C2H2 adsorbed on Al/Cu-terminated η2-CuAl(001) (axes b < c < a) / optB88-vdW//rev-vdW-DF2 (remark: the same calculation in rev-vdW-DF2 missed its lab check) / energy of adsorption (negative = exothermic): -2.17 eV / formation energy relative to CH4(g) and H2(g): 2.26 eV
chd adsorbed on Mo(110) precovered with 2.3 acac per nm², 1.75 nm² cell, acac: acetylacetonate, chd: 1,3-cyclohexadiene / optB88-vdW//rev-vdW-DF2 (remark: the same calculation in rev-vdW-DF2 missed its lab check on clean surfaces; the layer has a lower arrangement that the search missed) / energy of adsorption (negative = exothermic): -1.30 eV
SiHMe3 adsorbed on bare rutile TiO2(110), coverage 0.87 per nm², intact / RPBE-D3//r2SCAN+rVV10 (remark: not checked against measurements; depends on the slab's thickness; at best metastable, as a reacted form is lower in r2SCAN+rVV10) / adsorption energy, defined as E(adsorbate/surface) − E(surface) − E(free adsorbate): -0.92 eV
RhCl3 adsorbed on Al/Rh-terminated RhAl(110) precovered with 4.9 C2H5 per nm², 1.01 nm² cell / optB88-vdW//rev-vdW-DF2 (remark: the same calculation in rev-vdW-DF2 missed its lab check on clean surfaces) / energy of adsorption (negative = exothermic): -3.30 eV
BCl3 adsorbed on Si(111), with one OH on each top Si atom, coverage 0.87 per nm², intact / RPBE-D3//r2SCAN+rVV10 (remark: not checked against measurements; an idealized termination; a bond of the surface opens) / adsorption energy, defined as E(adsorbate/surface) − E(surface) − E(free adsorbate): -0.69 eV
MeSH adsorbed on bare monoclinic ZrO2(-111), coverage 0.75 per nm², intact / r2SCAN+rVV10 (remark: not checked against measurements; at best metastable, as a reacted form is lower in r2SCAN+rVV10) / adsorption energy, defined as E(adsorbate/surface) − E(surface) − E(free adsorbate): -1.05 eV
adsorbed CH3 on Me-amd-precovered (2.5 nm⁻²) Al/Sc-terminated Al3Sc(111), 2.03 nm² cell, Me-amd: N,N'-dimethylacetamidinate / rev-vdW-DF2 (remark: this method missed its lab check on clean surfaces) / energy of adsorption (negative = exothermic): -1.99 eV
Rh(100) with adsorbed BHCl2 / optB88-vdW//rev-vdW-DF2 (remark: the same calculation in rev-vdW-DF2 missed its lab check) / energy of adsorption (negative = exothermic): -1.86 eV / reaction energy to form it from the gases HCl, BH3 and H2: -3.65 eV
Cu(dmap)2 adsorbed on Al-terminated θ-CuAl2(001) precovered with 16.4 H per nm², 1.83 nm² cell, dmap: 1-dimethylamino-2-propoxide / r2SCAN+rVV10//rev-vdW-DF2 (remark: the same calculation in rev-vdW-DF2 missed its lab check on clean surfaces; the surface itself rearranges; a bond is so stretched that an adsorbate may be little more than its pieces; the layer rearranges into a higher form than its reference, and a lower one may exist; an adsorbed state may be short-lived; it may split as it lands; may include a further rebuilding of the surface) / energy of adsorption (negative = exothermic): -4.36 eV / ΔΔE_ads vs. clean surface (positive = weaker binding): 0.70 eV
adsorbed SiCl4 on CoSi(100) (mixed Co/Si termination, Co precoverage 20.5 nm⁻²), 1.17 nm² cell / r2SCAN+rVV10//rev-vdW-DF2 (remark: the same calculation in rev-vdW-DF2 missed its lab check on clean surfaces; the energy of spin polarization is rev-vdW-DF2's; the slab's lower magnetic state isn't used) / energy of adsorption (negative = exothermic): -0.92 eV
W(CO)6 adsorbate on a clean wurtzite ZnO(10-10) slab, coverage 0.75 per nm², intact / ωB97M-V//r2SCAN+rVV10 (remark: not checked against measurements) / adsorption energy, defined as E(adsorbate/surface) − E(surface) − E(free adsorbate): -1.52 eV
SiMe3Cl adsorbed on TiN(111), with a full layer of F in the places of the next N, coverage 1.08 per nm², intact / r2SCAN+rVV10 (remark: not checked against measurements; an idealized termination; at best metastable, as a reacted form is lower in r2SCAN+rVV10) / adsorption energy, defined as E(adsorbate/surface) − E(surface) − E(free adsorbate): -0.36 eV
Co(EtCp)2 adsorbed on Si-terminated CoSi2(111) precovered with 4.0 CH3 per nm², 1.49 nm² cell / RPBE//rev-vdW-DF2 (remark: the same calculation in rev-vdW-DF2 missed its lab check on clean surfaces; includes a transfer of charge that depends on the cell, and is probably overstated) / energy of adsorption (negative = exothermic): 0.31 eV / ΔΔE_ads vs. clean surface (positive = weaker binding): 0.88 eV
AlH3(N(CH3)3) adsorbed on Al-terminated Al3Ta(110) precovered with 5.7 I per nm², 1.4 nm² cell / RPBE//rev-vdW-DF2 (remark: the same calculation in rev-vdW-DF2 missed its lab check on clean surfaces; the layer rearranges into a higher form than its reference, and a lower one may exist; an adsorbed state may be short-lived) / energy of adsorption (negative = exothermic): -0.28 eV
acetic acid adsorbed on fluorinated rutile GeO2(110), with 5.6 terminal F and 5.6 bridging F per nm², coverage 0.93 per nm², intact / RPBE-D3//r2SCAN+rVV10 (remark: not checked against measurements; depends on the slab's thickness; at best metastable, as a reacted form is lower in r2SCAN+rVV10) / adsorption energy, defined as E(adsorbate/surface) − E(surface) − E(free adsorbate): -0.36 eV
PH3 adsorbed on AlN(0001) with OH on 3/4 of the top Al atoms and H2O on the remaining 1/4, coverage 1.00 per nm², intact / r2SCAN+rVV10 (remark: not checked against measurements; the slab has an unscreened polarization field; the surface is metastable, as it has a lower form) / adsorption energy, defined as E(adsorbate/surface) − E(surface) − E(free adsorbate): -0.24 eV
CH3 adsorbed on Ru(0001) precovered with 1.9 (MeCp) per nm², 1.59 nm² cell / RPBE//rev-vdW-DF2 (remark: the same calculation in rev-vdW-DF2 missed its lab check on clean surfaces) / energy of adsorption (negative = exothermic): -1.55 eV
Al(CH3CH(CH2)CH3)2(dmap) adsorbed on Al-terminated NiAl(100), dmap: 1-dimethylamino-2-propoxide / rev-vdW-DF2 (remark: this method missed its lab check) / energy of adsorption (negative = exothermic): -2.61 eV / E_f [Al(s)/CH4(g)/H2O(g)/NH3(g)/H2(g) references]: 5.47 eV
SiH(NMe2)3 adsorbed on bare monoclinic HfO2(001), coverage 0.95 per nm², intact / HSE06-D3//r2SCAN+rVV10 (remark: not checked against measurements; the surface is metastable, as it has a lower form; at best metastable, as a reacted form is lower in r2SCAN+rVV10; a bond of the surface opens) / adsorption energy, defined as E(adsorbate/surface) − E(surface) − E(free adsorbate): -2.61 eV
adsorbed IrH(CO)4 on Ir(111) with preadsorbed NH at 5.8 per nm², 1.03 nm² cell / RPBE//rev-vdW-DF2 (remark: the same calculation in rev-vdW-DF2 missed its lab check on clean surfaces; the layer rearranges into a higher form than its reference, and a lower one may exist; an adsorbed state may be short-lived) / energy of adsorption (negative = exothermic): -0.71 eV
acetic acid adsorbed on β-Si3N4(10-10) with 4.5 NH2 and 4.5 NH per nm², coverage 0.76 per nm², intact / ωB97M-V//r2SCAN+rVV10 (remark: not checked against measurements) / adsorption energy, defined as E(adsorbate/surface) − E(surface) − E(free adsorbate): -0.91 eV
SiH2I2/RhSi(011) (MnP-type, b < a < c setting, Si-terminated) with 8.8 Cl/nm² preadsorbed, 1.58 nm² cell / RPBE//rev-vdW-DF2 (remark: the same calculation in rev-vdW-DF2 missed its lab check on clean surfaces) / energy of adsorption (negative = exothermic): 1.47 eV
MoCl5* on Mo3Si(110) (Si-terminated) with 7.4 Cl per nm² pre-adsorbed, 1.35 nm² cell / RPBE//rev-vdW-DF2 (remark: the same calculation in rev-vdW-DF2 missed its lab check on clean surfaces; the layer rearranges into a higher form than its reference, and a lower one may exist) / energy of adsorption (negative = exothermic): 0.62 eV
tetrakis(dimethylamido)hafnium(IV) on the bare (100) face of nickel, coverage 1.04 per nm², intact / r2SCAN+rVV10 (remark: this method missed its lab check) / adsorption energy, defined as E(adsorbate/surface) − E(surface) − E(free adsorbate): -3.54 eV
SiMe2(NMe2)2 adsorbed on bare hexagonal La2O3(0001), coverage 0.83 per nm², intact / r2SCAN+rVV10 (remark: not checked against measurements) / adsorption energy, defined as E(adsorbate/surface) − E(surface) − E(free adsorbate): -1.15 eV
WF6 on α-cristobalite SiO2 (101) with 4.9 OCH3 per square nanometre, coverage 0.61 per nm², intact / r2SCAN+rVV10 (remark: not checked against measurements) / adsorption energy, defined as E(adsorbate/surface) − E(surface) − E(free adsorbate): -0.37 eV
WF6 on As-S-dimer-terminated GaAs(100) with (2×2) periodicity, coverage 0.78 per nm², intact / r2SCAN+rVV10 (remark: not checked against measurements; the gap nearly closes, so it's sensitive to the cell and method) / adsorption energy, defined as E(adsorbate/surface) − E(surface) − E(free adsorbate): -0.44 eV
adsorbed IrCl(CO)3 on IrAl(110) (mixed Al/Ir termination, H precoverage 7.8 nm⁻²), 1.02 nm² cell / optB88-vdW//rev-vdW-DF2 (remark: the same calculation in rev-vdW-DF2 missed its lab check on clean surfaces; a bond is so stretched that an adsorbate may be little more than its pieces; an adsorbed state may be short-lived) / energy of adsorption (negative = exothermic): -2.87 eV
CH4 on GaN(0001) carrying F at a 3:4 ratio to the top Ga atoms, coverage 0.95 per nm², intact / r2SCAN+rVV10 in VASP (remark: not checked against measurements; the slab has an unscreened polarization field; a bond of the surface opens) / adsorption energy, defined as E(adsorbate/surface) − E(surface) − E(free adsorbate): -0.29 eV
Hf(NMe2)4 adsorbed on fluorinated MgO(111), with 13.1 bridging F per nm², coverage 1.09 per nm², intact / RPBE-D3//r2SCAN+rVV10 (remark: not checked against measurements; a dense layer's value rather than a lone molecule's) / adsorption energy, defined as E(adsorbate/surface) − E(surface) − E(free adsorbate): -0.82 eV
WCl5 on clean Si0.5Ge0.5(100)-p(2×2) with buckled dimers, coverage 0.82 per nm², intact / r2SCAN+rVV10 (remark: this method missed its lab check; distant slab atoms move, so it may depend on the cell's size; one random arrangement of the alloy; at best metastable, as a reacted form is lower in r2SCAN+rVV10) / adsorption energy, defined as E(adsorbate/surface) − E(surface) − E(free adsorbate): -2.50 eV
O2 on clean InAs(110), coverage 0.64 per nm², intact / rev-vdW-DF2//r2SCAN+rVV10 (remark: the same calculation in r2SCAN+rVV10 missed its lab check; a bond of the surface opens) / adsorption energy, defined as E(adsorbate/surface) − E(surface) − E(free adsorbate): -1.07 eV